Calculated properties

r2SCAN+rVV10 run on Rb3Gd2ScO6 (space group C2/m) finished: magnetic moment per atom = 0.0 Bohr magnetons per atom
PBE0 run on K2NiF4-type Ca2SiO4 finished: magnetic moment per atom = 0.0 Bohr magnetons per atom
DFT (r2SCAN) run on LaZr2N3 (space group P-3m1) finished: magnetic moment per atom = 0.0 Bohr magnetons per atom
DFT (r2SCAN) run on KNaSr2Ti2Ta2N8 (space group P4mm) finished: magnetic moment per atom = 0.0 Bohr magnetons per atom
DFT (r2SCAN) run on Mg2SiO4 (space group R-3) finished: magnetic moment per atom = 0.0 Bohr magnetons per atom
hybrid DFT (HSE06) run on Gd3Lu5Sc2H10O10 (space group P-4m2) finished: magnetic moment per atom = 0.0 Bohr magnetons per atom
r2SCAN+U run on BaSr11Fe8O24 (space group C2/m) finished: magnetic moment per atom = 0.0 Bohr magnetons per atom
DFT (r2SCAN) run on HfNiGe (space group Pnma) finished: magnetic moment per atom = 0.0 Bohr magnetons per atom
HSE06+D3 run on Bi2Se2S (space group Pnma) finished: magnetic moment per atom = 0.0 Bohr magnetons per atom
DFT (r2SCAN) run on Hf18Si19 (space group P-4m2) finished: magnetic moment per atom = 0.0 Bohr magnetons per atom
r2SCANh run on KBa14Bi6In6IO42 (space group R-3) finished: magnetic moment per atom = 0.0 Bohr magnetons per atom
r2SCAN+rVV10 run on MgPTe3 (space group R-3) finished: magnetic moment per atom = 0.0 Bohr magnetons per atom
HSE06+D3 run on Mg3RuI8 (space group P6_3mc) finished: magnetic moment per atom = 0.0 Bohr magnetons per atom
DFT (r2SCAN) run on Co3Ni12Bi (space group P4/mmm) finished: magnetic moment per atom = 0.9 Bohr magnetons per atom
DFT (r2SCAN) run on ordered Ta0.75Nb0.25As (space group Pmm2) finished: magnetic moment per atom = 0.0 Bohr magnetons per atom
DFT (r2SCAN) run on Zr24O7N20 (space group P-31m) finished: magnetic moment per atom = 0.0 Bohr magnetons per atom